Calculated properties

compound	case	functional	remark	additional specific resistance due to the solute [fΩ m²]	specific resistance [fΩ m²]	mean reflection coefficient for electrons [%]	specific Landauer conductance (per unit area) [×10¹⁵ S/m²]
manganese impurity at the Σ5 (310)[001] symmetric tilt boundary in fcc iridium	Ir-site substitution, solute areal density 1.07 nm⁻²	LDA + Landauer transport	the same calculation in r2SCAN missed its lab check on pure metals' clean boundaries; what a magnetic solute adds depends strongly on the functional; may not be converged	-0.002	0.774	61.5	0.7947
Ta solute at the Σ9 (114)[1-10] STGB in bcc W	W-site substitution, solute areal density 1.17 nm⁻²	PBEsol + Landauer transport	the same calculation in r2SCAN missed its lab check on pure metals' clean boundaries; may not be converged	-0.010	1.22	53.7	0.4410